r2SCAN+rVV10 gives SrCp2 adsorbed on α-cristobalite SiO2(101) with 4.9 single silanols per nm² (coverage 0.61 per nm², intact) a shortest interfacial Sr-O bond, adsorbate Sr to substrate O of 2.67 Å and a largest-magnitude change in Sr-C bond length on adsorption (signed) of 0.238 Å.